DFT results

Crystal & Symmetry & Functional & Calculated energy gap [eV] \\
\hline
BaH2 & P63/mmc & PBE0@PBE & 3.32 \\
BeHgS2 & P-6m2 & HSEsol & 0.59 \\